Calculations on a Pt-on-Au substitution in Sc4AuGa3 (P4/mmm) (1 in 4) with PET-MAD-S 1.6 (machine-learned potential) yield a substitution energy of -0.86 eV.
With WC, we obtain for a Ca-on-Sr substitution in ordered Sr2Sb0.5As0.5 (P4/mmm) (1 in 16) (remark: doubtful: it includes the strain energy of another functional's geometry) a substitution energy of -0.05 eV.
With optB88-vdW, we obtain for a Zn-on-Cu substitution (site 2 of 5) in SrZrCu10 (Pmmm) (1 in 20) (remark: doubtful: it includes the strain energy of another functional's geometry) a substitution energy of -0.25 eV.
Calculations on a Pt-on-Zr substitution in t-ZrO2 (1 in 16) with MS-PBEl (remark: doubtful: it includes the strain energy of another functional's geometry) yield a substitution energy of 9.99 eV.
With PET-OMat-S (machine-learned potential), we obtain for a Ca-on-Pd substitution (site 2 of 2) in TiAl3-type TaPd3 (1 in 27) a substitution energy of 2.30 eV.
Calculations on an Y-on-Ba substitution in Ba2ZnAl7 (P-4m2) (1 in 8) with vdW-DF-cx (remark: doubtful: it includes the strain energy of another functional's geometry) yield a substitution energy of 0.33 eV.
Calculations on an Ag-on-Si substitution in NiSi2 (Fm-3m) (1 in 16) with PET-OMat-S (machine-learned potential) yield a substitution energy of 0.68 eV.
Calculations on a P-on-S substitution in ordered W0.5Mo0.5S0.5Se1.5 (Pmm2) (1 in 8) with r²SCAN (remark: doubtful: it includes the strain energy of another functional's geometry) yield a substitution energy of 1.75 eV.
Calculations on a Ge-on-Ga substitution in Ni2GaO4 (I41/amd) (1 in 4) with PBEsol yield a substitution energy of 0.47 eV.
Calculations on an Y-on-Hf substitution in ScHfP2 (I41/amd) (1 in 8) with r2SCAN+SOC yield a substitution energy of -0.81 eV.
With r²SCAN, we obtain for Bi substituting for Pb in Tl2Pb2Se3 (P-1) (1 in 8) (remark: doubtful: it includes the strain energy of another functional's geometry) a substitution energy of 1.11 eV.
Calculations on Nb substituting for Bi (site 2 of 2) in GeBi4Te7 (P-3m1) (1 in 12) with LDA (remark: doubtful: it includes the strain energy of another functional's geometry) yield a substitution energy of 0.80 eV.
With SOGGA, we obtain for a Ga-on-Ge substitution in BaMg2Zn2Ge2 (R-3m) (1 in 8) (remark: doubtful: it includes the strain energy of another functional's geometry) a substitution energy of 0.14 eV.
Calculations on a Li-on-Cu substitution (site 1 of 2) in enargite-type Cu3SbS4 (1 in 12) with SevenNet-l3i5 (machine-learned potential) yield a substitution energy of -1.66 eV.
With r2SCAN+D3(BJ), we obtain for a Sb-on-Sn substitution (next to 3 S and 3 Se) in NbSn4S8Se2 (P-3m1) (1 in 16) a substitution energy of 1.07 eV.
With r²SCAN, we obtain for a Na-on-Li substitution in Li2NbVSe4 (P-6m2) (1 in 8) a substitution energy of 0.42 eV.